First-principles data

Crystal; Case; Theory; Ni–N distance to the 3 nearest N neighbors [angstrom]; Ni–N stretching force constant for the 3 nearest N neighbors [eV/Å²]; Ni–Al distance to the 3 nearest Al neighbors [angstrom]; Ni–Al stretching force constant for the 3 nearest Al neighbors [eV/Å²]; Ni–N distance (4th to 6th nearest N atoms) [angstrom]; Ni–N stretching force constant for the 4th to 6th nearest N atoms [eV/Å²]
2H-aluminium nitride; Ni interstitial (Ni_i), charge +2, 2 unpaired electrons; DFT (PBEsol); 2.04; 5.6; 2.22; 9.8; 2.27; 0.2